{"formula": "orthorhombic tridymite (SiO2)", "sg": "C2221", "case": "+2% uniaxial deformation along [100], cell otherwise fixed", "xc": "HSE06", "calculated band gap [eV]": 7.35, "measured": "unstrained SiO2 (quartz, P3121): band gap = 9.0 eV (approximate)"}
{"formula": "ordered Zn0.5Hg0.5S0.5Se0.5", "sg": "P3m1", "case": "(10-10) biaxial strain, ε = -1.5%", "xc": "HSE06", "calculated band gap [eV]": 1.24}